{"compound": "Cd2I3Br", "space_group": "Pm", "method": "HSE06+D3", "calculated band gap [eV]": 3.36}